DFT results

At the DFT (PBEsol) level, MgMo3 in Pm-3n shows a mean density of states in a window of roughly ±0.2 eV centred on E_F of 0.812 states/eV per atom, a Voigt–Reuss–Hill shear modulus of 87.30 GPa, a Young's modulus E in the Hill approximation of 229.1 GPa, an elastic stiffness c11 of 377.8 GPa, an elastic stiffness c12 of 115.9 GPa and an elastic stiffness c44 of 66.20 GPa.